First-principles data

At the rev-vdW-DF2 level, the band of the Si-N stretch of NH2 bonded to Si (one mode per cell) at the reacting site after the step N-H* + Hf(NEtMe)4 → N-Hf(NEtMe)3* + HNEtMe on α-cristobalite SiO2(101) with 4.9 NH2 per nm² (1.6 nm² cell) (remark: one of several forms of this termination; the product may have lower forms) shows a mean length of the stretching bonds of 1.695 Å.